Calculated properties

* ordered Cd$_{0.5}$Zn$_{0.5}$Te (P$\bar{4}$m2, No. 115): DFT-PBE lattice constant a 4.509 Å, c lattice constant 6.444 Å, volumetric mass density 5.488 g/cm3, average nearest-neighbor distance ⟨d$_{NN}$⟩ 2.736 Å, average distance between Te and its 4 nearest neighbours 2.773 Å
* Al3BAs4 (R3m), Ga substituting for Al (site 3 of 3), 1 in 12: DFT-r2SCAN lattice constant a 3.868 Å, c lattice constant 38.28 Å, average distance from the dopant site to its 4 nearest neighbors 2.421 Å, change in cell volume per atom -0.067 %
* SrCuSb (strontium copper antimonide) (P6$_{3}$/mmc, No. 194), Se$_\text{Sb}$ defect, 1 out of 8: DFT-r2SCAN lattice constant a 4.471 Å, c lattice constant 8.948 Å, average distance from the dopant site to its 3 nearest neighbors 2.588 Å, change in cell volume per atom -1.336 %
* ordered RuGe$_{0.25}$Si$_{0.75}$ (R3, No. 146): DFT-r2SCAN lattice constant a 6.685 Å, c lattice constant 8.293 Å
* gray elemental selenium: DFT-PBE lattice constant a 4.521 Å, c lattice constant 5.047 Å [observed: a = 4.36 Å (hexagonal, 298 K)]
* ordered SnS$_{0.5}$Se$_{1.5}$ (Pm, No. 6): PBE+D3(BJ) lattice constant a 5.961 Å, cell parameter along the b axis 3.800 Å, c lattice constant 6.572 Å, volumetric mass density 5.649 g/cm3, average nearest-neighbor distance ⟨d$_{NN}$⟩ 2.667 Å, ∠(a, c) of the conventional cell 90.02 deg
* argentous oxide (P4$_{2}$/nnm, No. 134), biaxially strained by -1.6% in the (001) plane: DFT-PBE lattice constant a 4.739 Å, c lattice constant 4.944 Å
* MoGeSi (Pmn21), Al substituting for Ge (10-fold site), 12.5% Al: DFT-PBE lattice constant a 3.397 Å, cell parameter along the b axis 6.246 Å, c lattice constant 8.555 Å, average distance from the dopant site to its 10 nearest neighbors 2.747 Å, change in cell volume per atom -0.078 %